Simulation summary

crystal & space group & case & theory & remark & result \\
\hline
hydrogenated a-SiC containing 42 atom % H (Si40C44H60 supercell) & - & reaction Si-H + CH3OH → Si-OCH3 + H2 of one molecule with one Si-H bond, at one 1.48 Å bond picked as typical, with the attacked Si bonded to 1 H and 3 C, and the leaving H to 1 Si, at the transition state & r2SCAN+rVV10 & the glass is a bond-switching model & ν_imag (rest of the glass frozen) 886 cm-1; Si(attacked)–H(leaving) distance 1.69 Å; internuclear distance r between the attacked silicon and the oxygen of the attacking molecule 1.95 Å; d(O_molecule–H_transferred) 1.33 Å; separation between the leaving and transferred hydrogen atoms 0.91 Å \\
gas-phase reaction between CoCl2 and SiCl3 yielding CoCl and SiCl4 by abstraction & - & - & ωB97X-D3(BJ) & - & ΔSr(T = 298 K, P = 1 bar) -30.2 J/(mol K); ΔZPE of reaction 2.5 kJ/mol \\
dissociation of adsorbed AlH2(CH3) into AlH(CH3)* and H* on Al-terminated ZrAl3(110) (D0₂₃ structure) & - & - & optB88-vdW//rev-vdW-DF2 & this method puts whole depositions too far uphill & ΔE_rxn (species adsorbed separately) 0.22 eV \\
tetragonal SrTiO3 & I4/mcm & Rh on Ti's site, net spin 3 μB at charge +2 and 2 μB at charge +1 & HSE06 & depends on the cell's size; the host itself traps this carrier about as well; may include a distortion of the host itself & charge-state transition level (2+/1+) referenced to the VBM 0.51 eV; charge-state transition level (2+/1+) under the CBM 2.84 eV \\